Computed values

- Nb12SeS3 in Fm-3: HSE06 (remark: doubtful: it includes the strain energy of another functional's geometry) heat of formation -0.3 eV/atom
- Ag2Cu7 in Immm: r2SCAN heat of formation 0.1 eV/atom